orthorhombic Cs2Se3 [#36] by GW (G0W0@r2SCAN) -> computed electronic band gap 2.3 eV
monoclinic EuGa [#12] by r²SCAN -> unscreened Drude ħω_p 1.73 eV, minimum principal-axis bare plasma energy ħω_p,min 1.50 eV, lowest plasmon energy 12.22 eV, plasmonic quality factor −ε1/ε2 at 633 nm 0.10, opaque-surface solar absorptance α_sol 46 %, fraction of daylight transmitted by a 10-nm-thick film 30 %
monoclinic Tl3TiBr6 [#14] by r2SCAN+U+rVV10 -> volume 32 Å3/atom
Ge2WF8 [P-1] by r2SCAN+U+rVV10 -> bandgap pressure coefficient αP -7.1 meV/GPa, computed derivative of the band gap with respect to ln V 0.12 eV, computed dE_g^dir/d ln V -0.01 eV, volume scaling exponent of the magnetic moment 0.03, incompressibility K 16.7 GPa
monoclinic GdCuI [#12] by r2SCAN+rVV10 -> total magnetic moment per atom 0.0 μ_B/atom
Na2NiCl5 [P21/m] by r2SCAN+U+rVV10 -> mh* at 5° from [10−1] 4.6 m_0, mh* at 18° from [101] 11 m_0, hole mass along the b-axis 18 m_0
GdFe4P12 [Im-3] by r²SCAN -> shear modulus 131 GPa, modulus of elasticity in tension 311 GPa, Poisson's ratio ν 0.18, density ρ 5.34 g/cm³, incompressibility K 164 GPa, AU 0.01
orthorhombic NiPd3 [#58] by r²SCAN -> second-order elastic constant C44 66.9 GPa, second-order elastic constant C55 64.9 GPa, second-order elastic constant C66 43.0 GPa